Calculated properties

| formula | symmetry | method | result |
|---|---|---|---|
| GdNbN2 | P63/mmc | DFT-PBE | magnetic moment 0.00 μB per atom |
| In3Cd2Au10Gd5 | I4/mmm | the learned potential PET-OMATPES, at its own relaxed structure and not DFT's | volume in a learned potential, at its own relaxed structure 21.37 Å³ per atom; formation energy in a learned potential, at its own relaxed structures -0.727 eV per atom; energy above rivals in a learned potential, at its own relaxed structures 0.0 meV per atom |